Simulation summary

[TPSS] Mg2CrAl3S8 (R-3m): theoretical largest spacing between adjacent energy levels near the Fermi level = 1.679 eV, theoretical HOMO-LUMO energy gap ΔEHL = 1.679 eV
[PBEsol] Sr2CoNbO6 (Fm-3m), S substituting for O, 1 in 24: theoretical largest spacing between adjacent energy levels near the Fermi level = 0.310 eV, theoretical HOMO-LUMO energy gap ΔEHL = 0.310 eV
[HSE06] AgInS2 (silver indium disulfide) (R3m), tin replacing indium, with 14.3% tin: theoretical largest spacing between adjacent energy levels near the Fermi level = 1.073 eV, theoretical HOMO-LUMO energy gap ΔEHL = 0.000 eV; vs measured: undoped AgInS2 (phase not stated): band gap = 1.95 eV
[HSE06] γ-tellurium(IV) oxide: theoretical largest spacing between adjacent energy levels near the Fermi level = 4.250 eV, theoretical HOMO-LUMO energy gap ΔEHL = 4.250 eV; vs measured: TeO2 (amorphous): optical gap = 3.79 eV (UV optical absorption)